According to harmonic transition-state theory on rev-vdW-DF2, the reaction Ni(acac)2* → Ni(CH3C(O)CHC(CH2)O)(acac)* + H* on Ni/Si-terminated NiSi(111) precovered with 7.8 Ni per nm² (1.54 nm² cell, acac: acetylacetonate) (remark: this method missed its lab check on clean surfaces' barriers; may be too fast, as any rise to the separated fragments isn't counted) has a 200 °C forward rate constant, log10(k/s⁻¹) of 3.2, a 300 °C forward rate constant, log10(k/s⁻¹) of 4.9, a 400 °C forward rate constant, log10(k/s⁻¹) of 6.0 and a log10 of the reaction probability per gas-surface collision at 300 °C of 0.0.
According to harmonic transition-state theory on optB88-vdW//rev-vdW-DF2, the reaction Ni(cyclo[CCHCHCHCH])* → Ni* + cyclo[CCHCHCHCH]* on Ni-terminated δ-Ni2Si(100) (axes b < a < c) (remark: the same calculation in rev-vdW-DF2 missed its lab check on barriers; an adsorbate's ring lies on the surface, and has nearly left its metal; the saddle has no imaginary mode on a rigid slab) has a 200 °C forward rate constant, log10(k/s⁻¹) of 5.4, a 300 °C forward rate constant, log10(k/s⁻¹) of 6.7 and a 400 °C forward rate constant, log10(k/s⁻¹) of 7.5.
According to harmonic transition-state theory on r2SCAN+rVV10//rev-vdW-DF2, the reaction (MeCp)* → cyclo[C(CH2)CHCHCHCH]* + H* on Si-terminated HfSi(210) (axes b < c < a) (remark: the same calculation in rev-vdW-DF2 missed its lab check on barriers) has a 200 °C forward rate constant, log10(k/s⁻¹) of 2.1, a 300 °C forward rate constant, log10(k/s⁻¹) of 3.9, a 400 °C forward rate constant, log10(k/s⁻¹) of 5.1 and a 300 °C reverse rate constant per site at unit coverages, log10(k/s⁻¹) of 6.3.
At the harmonic transition-state theory on r2SCAN+rVV10//rev-vdW-DF2 level, chlorine transfer to the surface (MoO2Cl2* → MoO2Cl* + Cl*) on Si-terminated Mo3Si(110) with an initial Si adatom density of 8.9 nm⁻² (cell cross-section 1.35 nm^2) (remark: the same calculation in rev-vdW-DF2 missed its lab check on clean surfaces' barriers; an adsorbed state may be short-lived; no saddle, as the path falls straight to the products; may be too fast, as any rise to the separated fragments isn't counted) shows a 200 °C forward rate constant, log10(k/s⁻¹) of 10.7, a 300 °C forward rate constant, log10(k/s⁻¹) of 11.0 and a 400 °C forward rate constant, log10(k/s⁻¹) of 11.1.